First-principles data

Within DFT (r2SCAN), ordered Mg₀.₅Hg₀.₅O [C2/c] (calculated at 600 K) is found to have a cubic forces at classical thermal displacements percent of harmonic of 24, a four phonon percent of heat carrying phonons scattering of 15 and a tunnelling percent of conductivity of 8.
N-type conduction in ordered GaSb₀.₁₂₅As₀.₈₇₅ [F-43m] was studied in r2SCAN+SOC (remark: The undoped crystal's own electrons and holes change the coefficient by 10 μV/K or more up to 10¹⁸ per cm³ at 900 K, and the second set's often at heavier doping and lower temperature too. Those values hang on the gap, and on giving electrons and holes the same relaxation time. r2SCAN usually makes a gap too narrow. HSE06 gives these bands a gap of 0.83 eV), where its highest power factor over relaxation time (with a coefficient of at least 100 microvolt per K, 300 K) equals 0.75 ×10¹⁰ W/(m K² s) and its highest power factor over relaxation time (with a coefficient of at least 100 microvolt per K, 600 K) equals 2.2 ×10¹⁰ W/(m K² s).
Aurivillius-phase SBT [Cmc2₁] was studied in DFT (r2SCAN), where its highest mode slope equals 7.8 cm-1/GPa, its highest mode Gruneisen parameter equals 0.70 and its bulk modulus equals 83 GPa.
Within DFT (r2SCAN), Sc₃P₂ [Pnma] is found to have a plasma energy of 2.0 eV, a root mean square Fermi speed of 0.24 ×10⁶ m/s, a coupling weighted logarithmic mean phonon energy of 24 meV, a coupling weighted root mean square phonon energy of 27 meV, a lambda times mean square phonon energy of 160 meV² and a phonon energy below which half of lambda lies of 24 meV.
Within DFT (r2SCAN), C-type promethium sesquioxide (calculated at 300 K) is found to have a lattice thermal conductivity of 10 W/(m K), an isotopically pure lattice thermal conductivity of 10 W/(m K), a lattice thermal conductivity in 100 nm grains of 4.9 W/(m K), a lattice thermal diffusivity of 5.1 mm²/s, an isochoric heat capacity of 2.06 MJ/(m³ K) and a heat capacity weighted anharmonic linewidth percent of frequency of 1.6.
AlGaCaSe₄ [P4/nbm] was studied in r2SCAN+rVV10 (remark: without LO-TO splitting), where its highest zone-center phonon equals 395 cm⁻¹.
Within DFT (r2SCAN), WSc₆O₁₂ [R-3] is found to have a rms displacement along one axis at 0 K (Sc) of 0.042 Å, a rms displacement along one axis at 0 K (W) of 0.026 Å and a rms displacement along one axis at 0 K (O) of 0.055 Å.
SnP₂O₆F₂ [P-3] was studied in r2SCAN+rVV10 and r2SCAN, where its strongest Raman line equals 345 cm-1, its strongest Raman line percent of area equals 63, its strongest Raman line efficiency equals 130 ×10⁻⁹ per cm per sr, its total Raman efficiency equals 200 ×10⁻⁹ per cm per sr and its mean electronic permittivity equals 2.44.
SrPtP₂O₈ [C2/c] was studied in DFT (r2SCAN), where its static dielectric constant equals 8.
thallous iodate [R3m] was studied in DFT (r2SCAN) (remark: without LO-TO splitting), where its highest zone-center phonon equals 748 cm⁻¹.
Within DFT (r2SCAN), IrSnCuS₄ [Imma] (calculated at 600 K) is found to have a lattice thermal conductivity of 3.3 W/(m K), an isotopically pure lattice thermal conductivity of 3.3 W/(m K), a lattice thermal conductivity in 100 nm grains of 2.2 W/(m K), a lattice thermal diffusivity of 1.5 mm²/s, an isochoric heat capacity of 2.14 MJ/(m³ K) and a heat capacity weighted anharmonic linewidth percent of frequency of 3.4.
tungsten semicarbide [Pbcn] (calculated at 300 K) was studied in DFT (r2SCAN) (remark: metallic, and in good metals electrons carry most of the heat; the lattice part leaves out scattering by electrons, so may be too high), where its electronic thermal conductivity by Wiedemann Franz at 300 K equals 22 W/(m K), its lattice thermal conductivity equals 18 W/(m K), its isotopically pure lattice thermal conductivity equals 20 W/(m K), its lattice thermal conductivity in 100 nm grains equals 11 W/(m K), its lattice thermal diffusivity equals 6.8 mm²/s, its isochoric heat capacity equals 2.63 MJ/(m³ K) and its heat capacity weighted anharmonic linewidth percent of frequency equals 0.20. In the lab, W2C (phase not stated) shows a thermal conductivity of 29 W/(m K) (298 K).
Ba2NiIrO6 [Fm-3m] (at 300 K) was studied in r2SCAN+U, where its cubic forces at classical thermal displacements percent of harmonic equals 16, its four phonon percent of heat carrying phonons scattering equals 7 and its tunnelling percent of conductivity equals 3.
chalcopyrite copper gallium selenide was studied in DFT (r2SCAN), where its specific heat at 300 K equals 0.328 J/(g K).
Al₃AsSe₃ [Cm] was studied in r2SCAN+rVV10, where its mean on site force constant (Al) equals 171 N/m, its mean on site force constant (As) equals 186 N/m and its mean on site force constant (Se) equals 134 N/m.
Within DFT (r2SCAN), magnesium selenite [Pnma] (calculated at 300 K) is found to have a median free path (heat carriers) of 24 nm, a median speed (heat carriers) of 3.3 km/s and a median lifetime (heat carriers) of 6.4 ps.